trigonal CaMgAu$_{2}$Al$_{2}$ (space group P$\bar{3}$m1); DFT-r2SCAN; unscreened free-carrier plasma energy ħω_p 5.95 eV; minimum principal-axis bare plasma energy ħω_p,min 3.42 eV; energy of the lowest plasmon mode 8.34 eV; −ε$_{1}$/ε$_{2}$ at 633 nm 0.66; absorptance averaged over the solar spectrum in the opaque limit 34 %; daylight transmittance of a 10 nm film 35 %
monoclinic HAs$_{2}$PO$_{6}$ (space group P2$_{1}$/c); r2SCAN+SOC; valence-band spin splitting Δ$_{v}$ 0.00 meV; k-linear spin-splitting coefficient of the valence band 0.00 eV Å; SOC-induced conduction-band spin splitting 0.00 meV; spin-splitting parameter α of the conduction band 0.00 eV Å
monoclinic LaAs$_{2}$P$_{3}$ (space group P2$_{1}$/m); DFT-r2SCAN; C44 22.3 GPa; C55 29.8 GPa; C66 34.1 GPa; C15 -29.7 GPa; C25 -11.3 GPa; C35 -23.4 GPa
orthorhombic DyNiSn (space group Pnma); DFT-r2SCAN; dysprosium 5d occupation number per atom 2.2; normalized first moment of the occupied Dy 5d projected density of states about E$_{F}$ -2.36 eV; nickel 3d occupation number per atom 8.9; normalized first moment of the occupied Ni 3d projected density of states about E$_{F}$ -1.70 eV; tin 5s occupation number per atom 1.3; normalized first moment of the occupied Sn 5s projected density of states about E$_{F}$ -7.87 eV
hexagonal Sc$_{6}$NiSb$_{2}$ (space group P$\bar{6}$2m); DFT-r2SCAN; Re ε$_{r}$ at 633 nm wavelength 3.4; ε$_{2}$ at 633 nm 11
tetragonal FeCoRh$_{4}$ (space group P4/mmm); DFT-r2SCAN; electric field gradient (EFG) V$_{zz}$ at iron nuclei -2.28 ×10²¹ V/m²; EFG asymmetry (Fe) 0.00; electric field gradient (EFG) V$_{zz}$ at cobalt nuclei 2.50 ×10²¹ V/m²; EFG asymmetry (Co) 0.29; unsigned quadrupole coupling constant (QCC) of Co 25.4 MHz; highest Co NQR frequency 5.39 MHz
PdRh5Te8 (space group F-43m); DFT-r2SCAN; 450 nm reflectance 47 %; 550 nm reflectance 50 %; 633 nm reflectance 47 %; 650 nm reflectance 47 %
orthorhombic NbWB$_{3}$ (space group Cmcm); DFT-r2SCAN; electric field gradient (EFG) V$_{zz}$ at niobium nuclei 3.85 ×10²¹ V/m²; EFG asymmetry (Nb) 0.25; unsigned quadrupole coupling constant (QCC) of Nb 29.8 MHz; highest Nb NQR frequency 4.94 MHz; electric field gradient (EFG) V$_{zz}$ at tungsten nuclei 9.74 ×10²¹ V/m²; EFG asymmetry (W) 1